Calculated properties

* the reaction CH3* → CH2* + H* on Ru(10-15): RPBE//rev-vdW-DF2 (remark: not checked against measurements) reaction energy (each species adsorbed separately) 0.06 eV
* CH3NHC(a) → CH3NC(a) + H(a) on the Mo(110) facet: optB88-vdW//rev-vdW-DF2 (remark: not checked against measurements) reaction energy (each species adsorbed separately) -0.66 eV